First-principles data

Pt3Rh (Pm-3m), at 6 GPa by vdW-DF-C09 → lowest optical phonon at the zone centre (negative if imaginary) 144.3 cm⁻¹
Zn2Cu2MgSr (P-3m1, No. 164) by HSE → lowest optical phonon at the zone centre (negative if imaginary) 80.98 cm⁻¹
Hg4Cd4S7Se (P3m1, No. 156) by Stillinger-Weber (force field) → lowest optical phonon at the zone centre (negative if imaginary) 24.67 cm⁻¹
VCu2NaSe4 (P-42m, No. 111) by GGA-PBEsol → lowest optical phonon at the zone centre (negative if imaginary) 57.96 cm⁻¹
BaSbO3 (R3, No. 146), same cell size and shape as BaBiO3 by r²SCAN → lowest optical phonon at the zone centre (negative if imaginary) -117.0 cm⁻¹
ZnPtNbLi (F-43m, No. 216) by GGA-PBEsol → lowest optical phonon at the zone centre (negative if imaginary) 178.2 cm⁻¹, mean lattice thermal conductivity at 300 K 15.39 W/(m K), mean lattice thermal conductivity at 300 K with a single isotope of each element 16.06 W/(m K)
Pb4Se2STe (Cm), +2% uniaxial strain along [001], other dimensions held by r²SCAN → lowest optical phonon at the zone centre (negative if imaginary) 22.15 cm⁻¹
PtNaRbC2 (P3m1, No. 156) by GGA-PBEsol → lowest optical phonon at the zone centre (negative if imaginary) 39.37 cm⁻¹
InAgPt2 (P4/mmm, No. 123) by optB86b-vdW → lowest optical phonon at the zone centre (negative if imaginary) 90.29 cm⁻¹
Al2CdTe4 (I422, No. 97) by PET-OMAD-S (machine-learned potential) → lowest optical phonon at the zone centre (negative if imaginary) -48.37 cm⁻¹
LiB (lithium monoboride) (P63/mmc, No. 194), same cell size and shape as IrB by GGA-PBEsol → lowest optical phonon at the zone centre (negative if imaginary) -409.4 cm⁻¹
Nb2Ti (Cmmm, No. 65) by GGA-PBEsol → lowest optical phonon at the zone centre (negative if imaginary) 95.16 cm⁻¹